Computed values

AlCl2I adsorbed on Al/Ir-terminated IrAl(110); rev-vdW-DF2; nearest surface Ir distance from adsorbate Al: 2.40 Å; nearest-neighbor distance from adsorbate Al to surface Al: 3.05 Å; nearest surface Ir distance from adsorbate Cl: 2.57 Å; nearest surface Ir distance from adsorbate I: 2.77 Å; nearest surface Al distance from adsorbate I: 3.08 Å; longest Al–Cl bond in the adsorbed species: 2.29 Å